| Crystal | Symmetry | Case | Method | Remark | Result |
|---|---|---|---|---|---|
| GaInTe3 | C2 | (100) face, slab thickness = 19.1 Å | HSE06 | doubtful: the cell's symmetry or starting geometry may have kept it from a lower structure | calculated bandgap 1.10 eV |
| FeMnPtTi | F-43m | (110) face, slab thickness = 6.4 Å | r2SCAN | doubtful | density of electronic states g(E) within roughly 0.2 eV on either side of the Fermi level 0.721 states/eV per atom; degree of spin polarisation around EF -41.09 %; maximum spin magnetic moment on a single atom 3.850 μ_B |
| B5Ir3Mo2 | Imm2 | - | r2SCAN | - | lattice parameter along the a axis 2.883 Å; lattice parameter b 15.64 Å; lattice constant c 4.701 Å |
| HNSr | I4mm | - | rev-vdW-DF2 | - | hole effective mass (harmonic mean over directions) 0.834 m_e |
| Sc2RuSn | P4/mmm | - | SCAN+rVV10 | doubtful | density of electronic states g(E) within roughly 0.2 eV on either side of the Fermi level 0.300 states/eV per atom |
| Al9Ni4Pt2 | R3 | - | PBEsol | - | formation energy from the elements -0.73 eV/atom |
| Al5GaP6 | P31m | neutral aluminum vacancy (V_{Al}) (site 1 of 2), calculated in a cell of 36 atoms | PBEsol | doubtful: the moment doesn't fit the electron count, so bands are partly filled on this k-mesh | total spin moment ms of the cell 1.499 μ_B; maximum spin magnetic moment on a single atom 0.230 μ_B |
| Cu3Ge | Pm-3m | (311) face, slab thickness = 6.6 Å | GAM | - | density of electronic states g(E) within roughly 0.2 eV on either side of the Fermi level 0.337 states/eV per atom |